Simulation summary

Compound, Space group, Case, Method, "Shortest Au–N bond length, q = -2 [Å]", Displacement of Au from the lattice site in charge state -2 [Å], "Shortest Au–N bond length, q = -3 [Å]", Displacement of Au from the lattice site in charge state -3 [Å]
beta-silicon nitride, "P63/m, No. 176", Au(Si) defect, DFT (r2SCAN), 2.03, 0.32, 2.03, 0.63